| Crystal | System | Functional | Remark | Result |
|---|---|---|---|---|
| non-crystalline InGaZnO4 formed by cooling at 3 kelvin per picosecond | O atom (neighbours Zn at 1.92 Å (which has 4 O), Zn at 1.96 Å (4 O), In at 2.27 Å (5 O), In at 2.27 Å (6 O); 2.49 Å from the defect) at an O vacancy (charge +2; the missing O was bonded to 2 In and 1 Zn; nearest metals In at 2.2 Å, Zn at 2.5 Å, Ga at 2.9 Å, In at 3.4 Å and Zn at 3.5 Å) | LAK with a full core hole on r2SCAN geometries | such values missed their lab check; a learned potential made the glass | shift of the onset of the O K-edge absorption (relative to the same atom without the defect) 0.00 eV; shift of the centroid of the O K-edge absorption (relative to the same atom without the defect) -0.11 eV |
| amorphous 4:2:3 indium-gallium-zinc oxide | In atom (bonded to 5 O; to 6 O without the defect; 2.46 Å from the defect) at an O vacancy (charge +2; the missing O was bonded to 2 In and 2 Zn; nearest metals Zn at 2.3 Å, In at 2.5 Å, Zn at 2.6 Å, In at 3.1 Å and In at 3.3 Å) | HSE06 on r2SCAN geometries | such values missed their lab check, which had only other elements; a learned potential made the glass | quadrupole coupling C_Q of ¹¹⁵In 346 MHz |
| reaction Ir(C2H4)(Cp)* → Ir(C2H4)* + (Cp)* on Ir(111) | - | optB88-vdW//rev-vdW-DF2 | this method puts whole depositions too far uphill | reaction energy (each species adsorbed separately) -0.38 eV |
| bare, unpassivated (001) surface of the monoclinic polymorph of HfO2 | surface Hf atom (bonded to 4 O and 2 H; 0.9 Å below the adsorbate-free surface's top heavy atom) beside reacted SiH4 (split into SiH3 (on Hf and O) and H (on Hf)), coverage 0.95 per nm² | r2SCAN ΔSCF on r2SCAN+rVV10 geometries | its lab check passed, but had no case like this; the surface is metastable, as it has a lower form; its calibration, in a metal, may not carry over; other products may be lower; less sure for a transition metal in a compound | core-level Hf 4f7/2 binding energy (from the vacuum level of the adsorbate-free surface, calibrated to one measured line) 21.99 eV |